Calculated properties

Task: estimate the PBEsol result for trigonal Li2TiN2 (P-3m1) (+2.4% uniaxial deformation along [1-100]).
Answer: lowest zone-center optical phonon frequency (negative if imaginary) 66.88 cm-1, orientationally averaged electronic relative permittivity εr,∞ 10.33 and n_avg (long-wavelength limit, mean over directions) 3.214

Task: estimate the HSE06 result for tetragonal CoGa2 (P4/mmm) ((110) biaxial strain, ε∥ = +2%, ε⊥ = 0).
Answer: DOS within ~0.2 eV of EF 0.415 states/eV per atom and average vF 6.862 10⁵ m/s

Q: What does LDA give for 3R-molybdenum(IV) selenide (R3m) (+1.5% strain along the [1-100] axis, no transverse cell relaxation)?
A: The lowest zone-center optical phonon frequency (negative if imaginary) is 166.1 cm-1.

Q: What does r2SCAN give for Rh7Ga (Fm-3m)?
A: The lowest zone-center optical phonon frequency (negative if imaginary) is 112.6 cm-1.

Task: estimate the PET-OMAD-S (machine-learned potential) result for monoclinic Zr4NbV3W4 (P2/m).
Answer: E_f -0.1 eV/atom

Q: What does HISS give for tetragonal CaZr2Pd2 (I4/mmm)?
A: The mean atomic volume is 23 Å3/atom.

Task: estimate the SevenNet-0 (machine-learned potential) result for rhombohedral LaNiCu2 (R-3m).
Answer: Voigt–Reuss–Hill shear modulus 26.61 GPa, Young's modulus (Voigt–Reuss–Hill average) 72.44 GPa, C11 154.5 GPa, C12 82.01 GPa, C13 54.92 GPa and C33 111.1 GPa

Task: estimate the HSE06 result for Gd2S3-type scandium(III) oxide.
Answer: calculated lowest direct bandgap 3.985 eV
In experiments on Sc2O3 (cubic, Ia-3), the band gap is 6.0 eV.

Task: estimate the SevenNet-0 (machine-learned potential) result for orthorhombic NiBiTe (Pmn21).
Answer: E_f -0.2 eV/atom

Task: estimate the LDA result for Sn2Zn3Te5 (I-4m2).
Answer: mean atomic volume 32 Å3/atom

Task: estimate the vdW-DF-cx result for Fe2Ni3Ag (P4/mmm).
Answer: magnetic moment 1.1 μB per atom

Q: What does vdW-DF-cx give for rhombohedral Cd2AlBiO6 (R3) (remark: without LO-TO splitting)?
A: The highest Γ-point phonon frequency is 614 cm-1.